We ran r²SCAN molecular dynamics on the recoil ejection of CuCl from the surface of Cu(100), with half a layer of Cl in fourfold hollows (c(2×2)) (kick along the outward normal to the group CuCl as a whole with ligands that it shared with its neighbours, which has 8 Cu-Cu, 1 Cu-Cl and 3 Cl-Cu bonds to the surface and whose Cu lies 1.66 Å below the highest atom, 1.01 nm² cell at 0 K, one trajectory after a recoil of 6.222 eV) and found that its normal kinetic energy of CuCl at 15.7 fs is 5.48 eV, its normal kinetic energy of CuCl at 32.33 fs is 4.32 eV, its normal kinetic energy of CuCl at 49.31 fs is 3.72 eV, its normal kinetic energy of CuCl at 70.59 fs is 3.29 eV, its normal kinetic energy of CuCl at 88.41 fs is 2.92 eV and its normal kinetic energy of CuCl at 111.53 fs is 2.44 eV.